| formula | space group | method | remark | energy relative to the composition-weighted average of MgSe and MgTe in their Fm-3m forms [meV atom⁻¹] |
|---|---|---|---|---|
| cubic ordered MgTe0.75Se0.25 | Pm-3m | AM05 | doubtful: it includes the strain energy of another functional's geometry | 36.55 |
| orthorhombic Mg3Te2Se | Immm | vdW-DF-cx | doubtful: it includes the strain energy of another functional's geometry | 21.97 |